* triclinic V2KSe4 [P-1]: PBE computed least direct gap 0.22 eV
* rhombohedral Be2ZnN2 [R-3m]: r2SCAN density 4.17 g/cm³, energy above competing phases 111 meV/atom, cohesive energy 4.44 eV/atom
* LaCu [Pnma]: r2SCAN net magnetic moment 0.0 μB per atom
* monoclinic potassium tetrafluoromanganate(III) [C2/c]: a test of r²SCAN's magnetic order (no splitting calculated) mean altermagnetic splitting in HSE06 0.000 eV